First-principles data

compound; symmetry; method; result; experiment
Bi12FeTa3O28; P1, No. 1; r2SCAN; "density 9.16 g/cm³; energy above competing phases 28 meV/atom; cohesive energy 4.81 eV/atom"; -
K2AgP; Cmcm, No. 63; r2SCAN; "density 3.21 g/cm³; energy above competing phases -42 meV/atom; cohesive energy 2.44 eV/atom"; -
PrFeGe3; I4mm, No. 107; r2SCAN; "density 7.29 g/cm³; energy above competing phases 56 meV/atom; states at Fermi level 0.30 per eV per atom"; -
Ba3SnO5; I4/mcm; r2SCAN; "density 6.10 g/cm³; energy above competing phases 111 meV/atom; cohesive energy 5.15 eV/atom"; -
Hf2Sn; Pnma; r2SCAN; "density 12.25 g/cm³; energy above competing phases 28 meV/atom; cohesive energy 5.69 eV/atom; states at Fermi level 0.65 per eV per atom"; -
LuYO2(O2); Cm, No. 8; r2SCAN; "density 7.22 g/cm³; energy above competing phases 15 meV/atom; cohesive energy 6.48 eV/atom"; -
monoclinic LiYO2; -; r2SCAN; "density 4.10 g/cm³; energy above competing phases 15 meV/atom; cohesive energy 6.00 eV/atom"; LiYO2 (phase not stated): density = 4.12 g/cm³
Hf2PdSb3; P-4m2, No. 115; r2SCAN; "density 10.38 g/cm³; energy above competing phases 91 meV/atom; cohesive energy 4.61 eV/atom; states at Fermi level 0.45 per eV per atom"; -
Bi4P3Te; Pm, No. 6; r2SCAN+rVV10; "density 7.89 g/cm³; energy above competing phases 133 meV/atom; cohesive energy 2.83 eV/atom; states at Fermi level 0.35 per eV per atom"; -
NaBeMnF5; C2/c, No. 15; r2SCAN+U; "density 3.09 g/cm³; energy above competing phases 6 meV/atom"; -
Ca47FeSn16O16; Cm, No. 8; r2SCAN; "density 3.82 g/cm³; energy above competing phases 31 meV/atom; cohesive energy 4.26 eV/atom; states at Fermi level 0.01 per eV per atom"; -
MgNiGe; Pnma; r2SCAN; "density 5.76 g/cm³; energy above competing phases -9 meV/atom; cohesive energy 3.78 eV/atom; states at Fermi level 0.39 per eV per atom"; -